Mn2Ge in P6_3/mmc (+2.25% (0001) biaxial strain) was studied in MS2, where its net magnetization equals 1.3 Bohr magnetons per atom.
Within PBEsol, Zn7CuO8 in P4/mmm (-2% (110) biaxial strain) is found to have a net magnetization of 0.0 Bohr magnetons per atom.
SrMnZnSb in P4/nmm was studied in HISS (remark: not the ground state; doubtful: it relaxed to a cell whose proportions differ from the given one's by over 8%), where its net magnetization equals 1.1 Bohr magnetons per atom.
Within HSE06, MnIr3 in I4/mmm (spins up-up-down) is found to have a net magnetization of 0.3 Bohr magnetons per atom.
MoCrPt6 in P4/mmm was studied in PBEsol, where its net magnetization equals 0.5 Bohr magnetons per atom.
Within HSE06, CrZn3Se4 in P-43m (ferromagnetic) is found to have a net magnetization of 0.5 Bohr magnetons per atom.
CoNi3Cu3 in I4mm was studied in N12, where its net magnetization equals 0.4 Bohr magnetons per atom.
Ta2WFe in P4/mmm (alternating spin-up and spin-down (100) planes) was studied in r2SCAN-L, where its net magnetization equals 0.0 Bohr magnetons per atom.